{"formula": "NbSeBr", "sg": "P6_3mc", "xc": "r2SCAN+D4", "crystallographic density Dx [g/cm3]": 6.14, "E_compound − E_competing phases [meV atom⁻¹]": 45}
{"formula": "NaBaCoH6", "sg": "F-43m", "xc": "DFT (PBEsol)", "crystallographic density Dx [g/cm3]": 3.55}
{"formula": "Sr3(BO3)P", "sg": "P6_3/mmc", "xc": "HSE06 hybrid DFT", "calculated minimum direct band gap [eV]": 3.16}
{"formula": "K2(NH2)Br", "sg": "Cmm2", "xc": "the Bethe-Salpeter equation (on r2SCAN's bands)", "Bethe-Salpeter binding energy Eb of the first singlet exciton [eV]": 0.965, "splitting between the lowest singlet and the lowest bright exciton [meV]": 0.000, "total oscillator strength f_tot of the first bright exciton [per nm³]": 0.70, "oscillator strength f of the lowest-energy bright exciton, maximized over light polarization [per nm³]": 2.1, "singlet–triplet energy gap ΔEST [meV]": 292.7}